Calculated properties

When Cu substituting for Al at the Σ3 (112)[1-10] symmetric tilt grain boundary in CsCl-type IrAl (substituting on the most open Al site, one solute atom per 0.88 nm²) is calculated with r2SCAN (remark: not checked against measurements), the segregation energy from a substitutional site in bulk IrAl (negative if bound) is 0.44 eV.